Within r2SCAN+rVV10, Ca2PCl in R-3m, #166 is found to have a density of 2.43 g/cm³, an energy above competing phases of 17 meV/atom and a cohesive energy of 4.28 eV/atom. GdNi9Si4 (gadolinium nickel silicide) in I4/mcm, #140 was studied in r2SCAN, where its density equals 7.85 g/cm³, its cohesive energy equals 5.19 eV/atom and its states at Fermi level equals 0.68 per eV per atom.